First-principles data

Compound	Symmetry	Theory	Result	measured
BaI$_4$SiSr$_3$	C2/m	r²SCAN	enthalpy of formation -1.50 eV/atom	-
Tl$_2$AgTaS$_4$ (thallium silver tantalum sulfide)	Cm	HSE06	theoretical band gap E$_g$ 2.28 eV	-
La$_3$V$_2$N$_6$ (lanthanum vanadium nitride)	I4/mmm	PBE	density ρ 6.53 g cm⁻³; signed distance to the hull of all other phases (positive above) -153 meV per atom; cohesive energy (E$_{coh}$) 6.31 eV/atom; Fermi-level density of states 0.28 per eV per atom	-
KCaCl$_3$ (potassium calcium chloride)	Pnma	HSE06	theoretical direct band gap 6.99 eV	-
TlAu$_2$I$_3$ (thallium gold iodide)	C2/m	r2SCAN+rVV10	magnetic moment 0.00 Bohr magnetons per atom	-
NbVO4H	#1	r2SCAN+rVV10	enthalpy of formation -2.41 eV/atom	-
hexagonal CoSe	-	r2SCAN+rVV10	maximum local magnetic moment 1.50 μB; net magnetization 0.52 T; unsigned degree of spin polarisation at E$_F$ 8 %; min(E$_{non}$-FM) − E$_{FM}$ 9 meV per magnetic atom	-
Li$_2$SrCaH$_6$ (lithium strontium calcium hydride)	Fm$\bar{3}$m	r2SCAN+rVV10	density ρ 2.42 g cm⁻³; signed distance to the hull of all other phases (positive above) 21 meV per atom; cohesive energy (E$_{coh}$) 2.74 eV/atom	-
CdI2-type VI2	P-3m1	r²SCAN	theoretical direct band gap 2.20 eV	-
(110) B2 BeCu surface	-	PBE	surface energy per unit area 1.76 J/m^2	-
K$_4$Mn$_2$SnAs$_4$ (potassium manganese tin arsenide)	I$\bar{4}$2m	r2SCAN+rVV10	average volume per atom 27.9 Å³/atom	-
UOSe	P4/nmm	r2SCAN+rVV10	density ρ 10.36 g cm⁻³; cohesive energy (E$_{coh}$) 6.56 eV/atom; Fermi-level density of states 0.19 per eV per atom	density 10.4 g/cm³ (tetragonal)